Computed values

With DFT-r2SCAN, we obtain for the (0 0 1) surface plane of trirutile nickel tantalate (13.5 Å thin film) an EA of 5.2 eV.

With HSEsol, we obtain for the (0 1 0) surface plane of orthorhombic Ga$_{3}$NP$_{2}$ in Imm2, orthorhombic (16.4 Å thin film) an EA of 4.6 eV.

Calculations on the (1 0 0) surface plane of monoclinic MgSbSe$_{2}$I in C2/m, monoclinic (6.6 Å thin film) with DFT-HSE06 yield an EA of 4.4 eV.

Calculations on the (1 0 0) surface plane of tetragonal RaLi$_{2}$GeSe$_{4}$ in I$\bar{4}$2m, tetragonal (10.5 Å thin film) with DFT-PBEsol yield an EA of 4.1 eV.

With DFT-PBEsol, we obtain for the (001) surface of BaCu2HfSe4 in I222 (8.5 Å film) an EA of 3.6 eV.

Calculations on a 2D slab of hexagonal SnZnTe$_{2}$ (tin zinc telluride) in P6$_{3}$mc, hexagonal (thickness of 3 layers) with optB86b-vdW (remark: doubtful) yield an EA of 5.7 eV.

With DFT-HSE06, we obtain for a sheet of TeO3 an EA of 6.2 eV.

Calculations on the (0 0 1) surface plane of tetragonal HgP$_{2}$ (mercury phosphide) in P4$_{3}$2$_{1}$2, tetragonal (9.8 Å thin film) with DFT-HSE06 yield an EA of 3.2 eV.

Calculations on the (11$\bar{2}$0) surface plane of rhombohedral Ga$_{3}$InN$_{2}$As$_{2}$ in R3m, rhombohedral (3.6 Å thin film) with DFT-HSE06 yield an EA of 3.4 eV.

Calculations on the (001) surface of HfFe4Ge6 in I-42m (13.0 Å film) with LAK yield an EA of 5.1 eV.

Calculations on the (1 1 0) surface plane of monoclinic AuBiO$_{2}$ (gold bismuth oxide) in P2$_{1}$/m, monoclinic (9.2 Å thin film) with HISS yield an EA of 4.0 eV.

Calculations on the (0 0 1) surface plane of monoclinic LiBeN (lithium beryllium nitride) in P2$_{1}$/c, monoclinic (7.1 Å thin film) with r2SCAN+D3(BJ)-ATM yield an EA of 3.3 eV.

Calculations on a 2D slab of orthorhombic InGaSe$_{2}$ (indium gallium selenide) in Pmm2, orthorhombic (1 ML) with DFT (LDA) yield an EA of 4.4 eV.

Calculations on a 2D slab of monoclinic Pt$_{2}$Se$_{3}$Te in Pm, monoclinic (thickness of 2 layers) with r2SCAN+D3(BJ)+SOC (remark: doubtful) yield an EA of 4.2 eV.

With TM, we obtain for the (001) surface of Ag2Se in Pnma (13.8 Å film) an EA of 5.1 eV.

With DFT (LDA), we obtain for the (0 1 0) surface plane of monoclinic Ga$_{3}$NPSb in Cm, monoclinic (5.6 Å thin film) an EA of 4.7 eV.

With r2SCAN+rVV10, we obtain for the (0 1 0) surface plane of monoclinic TlCsTeSe$_{2}$ in C2/m, monoclinic (5.4 Å thin film) an EA of 2.5 eV.

With GAM, we obtain for a (11$\bar{2}$0) thin film of Rb$_{3}$HCl$_{2}$ (approx. thickness: 9 Å, orientation: {110} (parent cubic basis)) an EA of 1.1 eV.

With optB86b-vdW, we obtain for the (1 1 0) surface plane of monoclinic SnIn$_{2}$Br$_{2}$I$_{2}$ in C2/m, monoclinic (12.4 Å thin film) an EA of 3.8 eV.

Calculations on the (001) surface of CuTa2O6 in P-1 (17.8 Å film) with DFT-PBEsol (remark: not the ground state) yield an EA of 4.4 eV.

Calculations on the (11-20) surface of Ba2AuO2Br in R-3m (8.6 Å film) with r2SCAN+D4 yield an EA of 1.1 eV.

Calculations on the (001) surface of Al2V2O7 in C2/c (4.8 Å film) with MGGAC yield an EA of 4.7 eV.

Calculations on the (1 0 0) surface plane of tetragonal BeZn$_{4}$S$_{5}$ (beryllium zinc sulfide) in I$\bar{4}$m2, tetragonal (5.6 Å thin film) with DFT-HSE06 yield an EA of 3.6 eV.

Calculations on a Ni dopant on a Li site in a sheet of LiH$_{2}$N (with 12.5% nickel) with v2-sregTM yield an EA of 1.8 eV.

With DFT (LDA), we obtain for the (100) surface of CaBiO2I in I4mm (4.0 Å film) an EA of 3.6 eV.

Calculations on the (0 1 0) surface plane of monoclinic AlGaPSb in Cm, monoclinic (10.2 Å thin film) with DFT-PBEsol yield an EA of 4.1 eV.

With EV93, we obtain for the (11$\bar{2}$0) surface plane of trigonal TlCrOsO$_{6}$ (thallium chromium osmium oxide) in P312, trigonal (7.6 Å thin film) an EA of 5.1 eV.

Calculations on the (1 0 0) surface plane of tetragonal Cs$_{2}$CuAuCl$_{6}$ (cesium copper gold chloride) in I4/mmm, tetragonal (14.2 Å thin film) with optB88-vdW yield an EA of 5.1 eV.

With HSE03, we obtain for a 2D slab of monoclinic Hf$_{5}$SSe$_{8}$Te in Cm, monoclinic (1 ML) an EA of 4.8 eV.

Calculations on the (1 0 0) surface plane of orthorhombic Zn$_{2}$BeSSe$_{2}$ in Imm2, orthorhombic (7.6 Å thin film) with HLE17 yield an EA of 4.1 eV.

With r2SCAN+D3(BJ)-ATM, we obtain for a 2D slab of monoclinic CuC$_{4}$N$_{2}$H$_{4}$Cl$_{2}$ in C2/m, monoclinic (thickness of 2 layers) an EA of 4.7 eV.

With HSE12s, we obtain for the (10$\bar{1}$1) surface plane of rhombohedral potassium metathioborate (KBS$_{2}$) in R$\bar{3}$c, rhombohedral (10.7 Å thin film) an EA of 2.4 eV.